Computed values

| crystal | symmetry | case | theory | remark | result |
|---|---|---|---|---|---|
| BaNi2Ge | R-3m | (11-20) surface, 8.2 Å film | r2SCAN | - | surface energy 1.0 J/m2 |
| TiRhCuAl | F-43m | - | r2SCAN | - | density of states within about 0.4 eV of the Fermi level 0.656 states/eV per atom |
| PtSnO₄ | I4₁md, #109 | fluorine at the oxygen position (F_O) (next to 1 Pt and 2 Sn), 1/16 substitution | r2SCAN | doubtful: two programs disagree under PBEsol | net spin moment of the cell 1 μB; largest spin moment on one atom 0.531 μB |
| Y2Pt6P | R-3m | (0001) surface, 11.3 Å film | HISS | doubtful | work function 4.7 eV |
| PtRuBaO₆ | P312, #149 | (11-20) surface plane, film thickness 7.9 Å | r2SCAN | - | electron affinity 5.3 eV |
| Sn₄Au₂Pd | C2/m, #12 | (010) surface plane, film thickness 8.3 Å | HSE12s | - | density of states within about 0.2 eV of the Fermi level 0.437 states/eV per atom |
| Ga₂ZnCuLa | I-4m2, #119 | - | r²SCAN+SOC | - | energy of formation -0.5 eV/atom |
| InTi₄GeC₂ | P-6m2, #187 | neutral indium vacancy defect (v_In), 32-atom supercell, referenced to the pure elements | r2SCAN | - | defect formation energy 2.5 eV |
| Pt₂OCl₂ | I4₁/amd, #141 | - | r2SCAN | - | density 7.599 g/cm³; mean distance to the nearest neighbour 2.151 Å; lattice constant a 6.524 Å; lattice constant c 9.797 Å; mean distance from Pt to its 2 nearest neighbours 2.040 Å |
| ordered W₁.₅Mo₁.₅Al | R32, #155 | (10-10) surface plane, film thickness 4.0 Å | PBEsol | - | work function 4.3 eV |
| Fe5NiAl6 | Cmmm | (010) surface, 6.0 Å film | PBEsol+SOC | - | density of states within about 0.2 eV of the Fermi level 1.109 states/eV per atom; largest spin moment on one atom 1.806 μB; largest orbital moment on one atom, in size 0.083 μB |
| Cd₃Ni | Pm-3m, #221 | (111) surface plane, film thickness 4.7 Å | PBEsol | doubtful | density of states within about 0.2 eV of the Fermi level 0.655 states/eV per atom |
| In₈Sr | I4/mmm, #139 | - | HSE06 | - | density of states within about 0.2 eV of the Fermi level 0.392 states/eV per atom |
| Sn₄Ir₃ | R-3m, #166 | (10-11) surface plane, film thickness 7.1 Å | r2SCAN | doubtful | density of states within about 0.2 eV of the Fermi level 0.428 states/eV per atom |
| Ag2GeS3 | Imm2 | - | PBEsol | - | density of states within about 0.2 eV of the Fermi level 0.095 states/eV per atom |
| Fe4Co2PtNi9 | Pmmm | Ga substituting for Ni (site 2 of 5), 11.1% Ga | HSE06 | - | density of states within about 0.4 eV of the Fermi level 0.232 states/eV per atom; spin polarisation near the Fermi level -8.76 %; net spin moment of the cell 23.15 μB; largest spin moment on one atom 3.525 μB |
| Hg₂Yb | P6/mmm, #191 | - | r2SCAN | doubtful | energy of formation -0.5 eV/atom |
| Al₆Ga₂Co | P-62m, #189 | (10-10) surface plane, film thickness 5.9 Å | LDA | - | work function 4.6 eV |
| InAuPd₃ | Cmcm, #63 | - | r2SCAN | - | energy of formation -0.3 eV/atom |
| TiMnIrZn | F-43m | (110) surface, 4.2 Å film | mBEEF | doubtful: it includes the strain energy of another functional's geometry | surface energy 1.7 J/m2 |
| RbO₂ | - | (100) surface slab, thickness of about 10 Å, with substitution of the outermost Rb by Ba | PBEsol | - | work function 3.6 eV |
| Au₂Ba | I4₁/amd, #141 | (100) surface plane, film thickness 8.9 Å | HSE06 | - | density of states within about 0.2 eV of the Fermi level 0.382 states/eV per atom |
| matlockite-type BaFI | - | (100) surface plane, film thickness 9.2 Å | PBEsol+D3 | - | computed smallest direct gap 4.247 eV |
| NiRh₈ | I4/mmm, #139 | (110) surface plane, film thickness 16.9 Å | HSE03 | - | work function 5.2 eV |
| AlPtCoTi | R3m, #160 | nickel at the platinum position (Ni_Pt), 1/8 substitution | PBEsol | - | lattice constant a 4.237 Å; lattice constant c 10.37 Å; mean distance from the doped site to its 8 nearest neighbours 2.529 Å; change in volume per atom -1.290 % |
| SnCu₂Tl₂Se₄ | Fmm2, #42 | (110) surface plane, film thickness 8.0 Å | SOGGA | - | ionization energy 5.1 eV |
| RbSb₂Se₄ | P-1, #2 | arsenic at the selenium position (As_Se) (site 3 of 4), 1/24 substitution | r²SCAN+D3(BJ)-ATM | - | substitution energy 1.7 eV |
| Rh₂NiS₄ | I4₁/amd, #141 | cobalt at the nickel position (Co_Ni), 1/4 substitution | LDA | - | density of states within about 0.4 eV of the Fermi level 0.573 states/eV per atom |
| HfZrMo | - | (100) film, about 8 Å thick, with Sc for the outermost Zr | vdW-DF3-opt2 | - | work function 3.5 eV |
| SnPtY | P31m, #157 | lanthanum at the yttrium position (La_Y), 1/9 substitution | PBEsol | - | density of states within about 0.4 eV of the Fermi level 0.344 states/eV per atom |
| ordered In₀.₂Al₀.₈As₀.₄Sb₀.₆ | Cm, #8 | - | vdW-DF3-opt1 | doubtful: it includes the strain energy of another functional's geometry | energy of formation -0.3 eV/atom |
| Al₂InP₂Sb | P3m1, #156 | (11-20) surface plane, film thickness 8.1 Å | LDA | - | ionization energy 5.1 eV |